MgMn2Rh3 (P4/mmm), neutral Rh-on-Mn antisite, 24-atom cell, from the pure elements
functional: MACE-MPA-0 (machine-learned potential)
formation energy E_f: 1.24 eV